At the r2SCAN+rVV10 level, cesium hexachloroiridate(IV) [Fm-3m, No. 225] shows an avg. Bader charge (Cs) of 0.87 e, an avg. Bader charge (Ir) of 1.25 e and an avg. Bader charge (Cl) of -0.50 e.
According to r2SCAN, AlMn6Ge [P4/mmm, No. 123] has an avg. Bader charge (Mn) of -0.01 e, an avg. Bader charge (Al) of 0.84 e and an avg. Bader charge (Ge) of -0.77 e.